r²SCAN+rVV10 predicts that tetragonal (P42/nmc) Hf0.5Zr0.5O2 with Sc on 6.25% of the cation sites and compensating vacancies on 1.56% of the O sites (clamped to the polar phase's (111) plane at +3% biaxial strain, in its own lowest orientation, one quasi-random Hf15Zr15Sc2O63 cell) (remark: the tetragonal cell is distorted, and is tetragonal only on average) has an effective coordination number around O of 3.3 and a d_mean(O), bond length of 2.140 Å. LC-ωPBE-D3(BJ)/SMD//B3LYP-D4 gives Ge–Cl bond cleavage in Ge(OH)3-Cl by HF in aqueous solution (1 M etchant, 3 more waters treated explicitly, associative channel) (remark: this method missed its lab check) an effective activation Gibbs energy at 25 °C (maximum rise above the lowest preceding minimum, reactants included) of 37.1 kJ/mol and a log10 of the Eyring rate constant per bond (s⁻¹) at 25 °C and 1 M etchant of 6.3. B3LYP-D4/C-PCM gives the intermediate in the aqueous cleavage of the Si-O bond of Si(NHSiH3)2(OH)-OSiH3 (a cluster model of silicon oxynitride) by water (3 further explicit waters, in pure water, associative path; at this point: adduct) a length of the Si–O bond to the leaving group of 1.774 Å. HSE06 gives a Mg_Si center in β-Si3N4 (P6_3/m) (spin-polarized, total moment 2 μB at charge state 0 and 1 μB at charge state -1) (remark: such values missed their lab check) an energy of the effective phonon mode at charge 0, 1D configuration coordinate for the 0/-1 transition of 54 meV, an E(q = -1, R_eq of q = 0) − E(q = -1, R_eq of q = -1) of 0.80 eV, a dimensionless Huang–Rhys coupling constant S for the defect relaxing in charge state -1 from its charge 0 geometry of 10, an energy of the effective phonon mode at charge -1, 1D configuration coordinate for the 0/-1 transition of 69 meV and an emission linewidth at 0 K for electron capture by the 0 charge state of 0.64 eV. PBEsol gives the 180° domain wall on (010) in polar orthorhombic (Pca21) HfO2 (with the tetragonal pattern reversed and the polar layers shifted by half a cell, strained across the polar axis by 0% along a and -3% along b) (remark: not checked against measurements; a lower form on the path isn't counted) a DW energy of 338.9 mJ/m² and an energy barrier for collective wall migration by one step (O remains in its cation tetrahedron) of 591.5 mJ/m². rev-vdW-DF2//r²SCAN+rVV10 gives HI adsorbed on the amorphous SiO2 surface carrying 4.1 OH per square nanometre (molecularly adsorbed at 0.69 per nm²) (remark: the same calculation in r2SCAN+rVV10 missed its lab check; one small patch, and a learned potential made the glass; the surface is metastable, as it has a lower form) an adsorption energy (negative if bound) of -0.41 eV. r²SCAN+rVV10//rev-vdW-DF2 gives NH2 on Ir(211) (slab cell with a surface area of 1.09 nm²) (remark: at best metastable in rev-vdW-DF2; lies above a mixture of thinner and denser layers in rev-vdW-DF2) a mean energy of formation per adsorbate from NH3(g) and H2(g) at 16.4 per nm² of 0.34 eV. RPBE predicts that the twin boundary on (11-21) in WC-type MoP (remark: not checked against measurements) has an excess energy of the grain boundary per unit area of 0.965 J/m2. harmonic transition-state theory on optB88-vdW//rev-vdW-DF2 predicts that surface decomposition of CH3C(C)CH3* to CH3C(C)CH2* + H* on the Al termination of Al3Ti(110) (remark: the same calculation in rev-vdW-DF2 missed its lab check on barriers) has a log10 k_f(200 °C) in s⁻¹ of 2.4, a log10 k_f(300 °C) in s⁻¹ of 4.3, a log10 k_f(400 °C) in s⁻¹ of 5.6 and a log10 of the reverse rate constant in s⁻¹ at 300 °C, per site at unit coverages of 6.6. r²SCAN molecular dynamics predicts that the recoil ejection of OH from the surface of 4H-SiC(0001), with one OH on each top Si atom (center-of-mass impulse on OH along the outward normal, with its O atom 0.41 Å below the highest atom and 1 O-Si bond to the substrate, cell area 0.98 nm², T = 0 K) (remark: not checked against measurements; the threshold for a recoil of one of its atoms alone could be quite different) has a threshold recoil energy of 6.60 eV and a threshold recoil energy as a multiple of the removal energy without relaxation of 1.14. r²SCAN+rVV10 gives one Re atom on free-standing pristine monolayer GaS (remark: not checked against measurements; may not be converged; the highest hop lies on one face, not in the crossing) an activation energy for penetration of the sheet from its lowest-energy site of 3.92 eV. RPBE//rev-vdW-DF2 gives the elementary step CCHCHC(C)C* + * → CCHCHCC* + C* on Ru(10-15) (remark: not checked against measurements) a surface reaction energy ΔE, each adsorbate in its own cell of -0.97 eV.